Calculated properties

Within rev-vdW-DF2, splitting of chemisorbed SiH2Cl2 into adsorbed SiH2Cl and a chlorine adatom on Si-terminated NbSi2(10-12) is found to have a breaking Cl-Si bond distance at the TS of 2.58 Å, a transition-state imaginary-mode wavenumber with immobile slab atoms, sign dropped of 127 1/cm, a net Bader charge of the adsorbate at the transition state of -0.94 e and a ZPE(TS) − ZPE(reactant state) of -0.02 eV.
the aqueous half-reaction [Ru(C6H5N3)(H2O)5]³⁺ + e⁻ ⇌ [Ru(C6H5N3)(H2O)5]²⁺ (ligand, in any protonation state: benzotriazole) was studied in ωB97M-V/SMD//B3LYP-D4 with no outer waters and a literature proton hydration energy (remark: this method missed its lab check; the method's mean absolute error on like measurements is 0.49 V), where its E° vs SHE equals 1.13 V.
Within r²SCAN on r²SCAN+rVV10 geometries, a C atom (in C9H24HfN3O3; bonded to 3 H and N; one of 3 alike) of the adsorbed product of the step O-Hf(NEtMe)3* + O3 → O-Hf(NEtMe)2(NMeCHMe-OOOH)* (earlier: Hf(NEtMe)4 binds at O-H and loses NEtMe as HNEtMe) on hydroxylated α-cristobalite SiO2(101) (single silanols, 4.9 OH/nm²) (surface coverage 0.61 nm⁻²) (remark: the product may have lower forms) is found to have a net Bader charge of the carbon atom in the ground state of 0.41 e, a Bader charge on core-ionised C, counting the hole's positive charge of -0.76 e, an adsorbate Bader electron gain in the core-hole state (overstates charge transfer) of 0.08 and an initial-state C 1s CLS range over like atoms (max − min) of 0.40 eV.
Within transition-state theory on r²SCAN+rVV10, the reaction O-H* + hexyne → O-(hexyne·H)* (hexyne = 3-hexyne) on amorphous Ta2O5 with 4.7 OH/nm² (A = 1.27 nm², P = 10 Pa) (remark: this method missed its lab check on sticking probabilities; a lower path may exist; one patch of a glass that a learned potential made; the saddle may be that of another motion; the slab has a lower form) is found to have a log₁₀ of the net reaction rate per surface site (s⁻¹) at 150 °C, side reactions ignored of -7.5, a log₁₀ of the net reaction rate per surface site (s⁻¹) at 250 °C, side reactions ignored of -6.3, a log₁₀ of the net reaction rate per surface site (s⁻¹) at 350 °C, side reactions ignored of -5.5 and a log₁₀ of the net reaction rate per surface site (s⁻¹) at 450 °C, side reactions ignored of -4.9.
Chromium at the silicon position in 4H-CSi (4H polytype, charge 0, spin 1, on the quasi-cubic site of Si, about C3v symmetry, nucleus: Si with 4 C at 1.88 to 1.89 Å, 5.07 Å from the atom with the most spin) was studied in r²SCAN on HSE06 geometries (remark: the isotropic part lacks core polarization), where its isotropic part of the ²⁹Si hyperfine tensor equals 0.79 MHz and its anisotropic part b of the silicon-29 hyperfine interaction (where A∥ = a + 2b) equals -0.08 MHz.
Ta adatom on free-standing 1H-WS2 monolayer with a WS_3 vacancy cut from the upper face, one W removed with three of its S neighbours was studied in r²SCAN+rVV10 (remark: this method missed its lab check), where its E_sheet + E_free atom − E_sheet+atom at the most stable site equals 10.14 eV, its ETS − E_free atom for penetration through the sheet equals -9.20 eV, its adsorption energy at the most stable site relative to bulk Ta, negative if more stable than the bulk equals -1.83 eV, its transition-state energy for passing through the sheet, relative to bulk Ta equals -0.89 eV, its energy at the global minimum site vs. adatom on the pristine sheet equals -7.78 eV and its energy relative to an adatom on the pristine sheet at the transition state for passing through equals -6.84 eV.
hexagonal 2H-MoSe2 (P63/mmc) with Mo sites 2% occupied by Ta (3.2×10²⁰ dopants/cm³) (bulk layered host at its undoped r2SCAN+rVV10 lattice constants, regularly spaced neutral dopants, without spin-orbit effects) was studied in r²SCAN on r²SCAN+rVV10 geometries (remark: not checked against measurements), where its no. of itinerant holes per dopant atom equals 1.
the gas-phase reaction YCl3(py) → YCl3 + pyridine (py: pyridine) was studied in a collision-limit estimate on CCSD(T)//PBE0-D3(BJ) (remark: not checked against measurements), where its log10 of the upper-bound first-order rate constant (s⁻¹) in the high-pressure limit at 200 °C equals -0.2, its log10 of the upper-bound first-order rate constant (s⁻¹) in the high-pressure limit at 300 °C equals 2.9 and its log10 of the upper-bound first-order rate constant (s⁻¹) in the high-pressure limit at 400 °C equals 5.2.
Within r2SCAN, Ru2Al3 [I4/mmm] (Os2Al3-type structure, in tension along [100], other stresses relaxed) (remark: not checked against measurements) is found to have an engineering strain corresponding to the ideal tensile strength of 12.5 %.
A hydrogen interstitial defect in diamond-cubic Ge [Fd-3m] (q = -1, defect density 1×10²⁰ cm⁻³, without phonon-carrier scattering) was studied in r²SCAN + T-matrix and Boltzmann transport (remark: this method missed its lab check on dopants that give free carriers), where its relative reduction in κph (300 K) equals 27 % and its additional thermal resistivity at 300 K equals 6.0 m K/kW.
the gas-phase reaction Al(C2H5)2(hfac) → AlH(C2H5)(hfac) + C2H4 (hfac: hexafluoroacetylacetonate) was studied in transition-state theory on ωB97M(2)//PBE0-D3(BJ) with Lindemann falloff (remark: the same calculation in ωB97M-V missed its lab check on main-group rates), where its log10 of the rate coefficient in s⁻¹ at 300 °C with N2 as bath gas at 100 Pa equals -7.3.
An O atom (neighbours Ga at 1.82 Å (which has 4 O), Zn at 1.97 Å (3 O), In at 2.09 Å (5 O); 2.41 Å from the defect) at an O vacancy (charge 0; the missing O was bonded to 1 In, 1 Ga and 1 Zn; nearest metals Zn at 1.7 Å, Ga at 1.7 Å, In at 2.5 Å, Ga at 2.6 Å and In at 2.9 Å) in amorphous InGaZnO4 (1 eV broadening, energy scale calibrated to ZnO's measured peak) was studied in LAK with a full core hole on r²SCAN geometries (remark: not checked against measurements; a learned potential made the glass; includes a lasting rearrangement of the glass), where its O K-edge absorption cross section at the 1st of 2 peaks equals 1.19 Mb and its absolute height of the 2nd of 2 peaks in the oxygen K-edge absorption spectrum equals 0.43 Mb.